r2SCAN meta-GGA gives a neutral Ir vacancy in Ca5Ir2Bi in Fmmm, no. 69 (calculated in a cell of 32 atoms) a density of states within about 0.4 eV of the Fermi level of 0.441 states/eV per atom. HSEsol predicts that NbWMo6 in P4/mmm, no. 123 has a density of states within about 0.4 eV of the Fermi level of 0.385 states/eV per atom. DFT (PBEsol) gives Sr at the Ca position in CaLaPd5P2 in P4/mmm, no. 123 (site fraction 1/4) a density of states within about 0.4 eV of the Fermi level of 0.258 states/eV per atom. BLYP gives Y2Zn4GaAl3 in P-4m2 a density of states within about 0.4 eV of the Fermi level of 0.250 states/eV per atom. HSE06 hybrid DFT gives a neutral Ru interstitial in TaRu3B in Pm-3m (40-atom cell) a density of states within about 0.4 eV of the Fermi level of 0.256 states/eV per atom. r2SCAN+rVV10 predicts that neutral antisite Cr on the Ni sublattice in Cr2NiB2 in P4/mbm, no. 127 (calculated in a cell of 40 atoms) has a density of states within about 0.4 eV of the Fermi level of 0.660 states/eV per atom. MVS gives BeCdSi2P4 in Ama2, no. 40 a density of states within about 0.4 eV of the Fermi level of 0.083 states/eV per atom. DFT (PBEsol) gives U2N2Te in I4/mmm a density of states within about 0.4 eV of the Fermi level of 1.624 states/eV per atom, a spin polarisation near the Fermi level of 88.14 % and a largest spin moment on one atom of 1.462 μB. DFT (PBEsol) predicts that LaRuCoB2 in I-4m2 has a density of states within about 0.4 eV of the Fermi level of 0.483 states/eV per atom. r2SCAN+SOC predicts that Ta14WMo in P4/mmm, no. 123 has a density of states within about 0.4 eV of the Fermi level of 1.182 states/eV per atom. mBEEF predicts that ScMo5 in Cmmm, no. 65 has a density of states within about 0.4 eV of the Fermi level of 0.614 states/eV per atom. r2SCAN meta-GGA predicts that O at the B position in Mn2B in I4/mcm, no. 140 (dopant: O, 25%) has a density of states within about 0.4 eV of the Fermi level of 0.943 states/eV per atom. SCAN+rVV10 gives Ag3Al5 in P3m1, no. 156 a density of states within about 0.4 eV of the Fermi level of 0.349 states/eV per atom. rev-vdW-DF2 predicts that neutral antisite Pd on the Ga sublattice (4-fold site) in SrPdAuGa2 in Cmme, no. 67 (calculated in a cell of 30 atoms) has a density of states within about 0.4 eV of the Fermi level of 0.497 states/eV per atom. r2SCAN meta-GGA gives CoNiSnSb in Pmma, no. 51 a density of states within about 0.4 eV of the Fermi level of 0.601 states/eV per atom, a shear modulus (Hill average) of 67.27 GPa, a Young's modulus (Hill average) of 172.8 GPa, a Poisson's ratio (Hill average) of 0.284, a longitudinal speed of sound in a polycrystal of 5.025 km/s and a transverse speed of sound in a polycrystal of 2.758 km/s. HSE06 hybrid DFT predicts that O substituting for N (site 2 of 3) in Nb6CN5 in P-6m2 (1 in 20) has a density of states within about 0.4 eV of the Fermi level of 0.161 states/eV per atom.